First-principles data

Sc2GeTe (P63/mmc, no. 194)
functional: MACE-MPA-0 (machine-learned potential)
bulk modulus: 66 GPa